A (1 0 0) slab of TaCo6Zn (space group Fm-3m, cubic) was studied in DFT (r2SCAN), where its E_surf equals 2.33 J/m2.